When magnesium cobalt diphosphate (MgCoP2O7) (P-1, #2) is calculated with r²SCAN+U, the antiferromagnetic transition temperature is 2.2 K, the mean-field transition temperature T_MF is 7.5 K, the Weiss temperature θ_W is -7.9 K, the magnon band width is 1.2 meV, the maximum magnon velocity is 0.77 km s⁻¹ and the lowest spin-wave speed c_min is 0.14 km s⁻¹.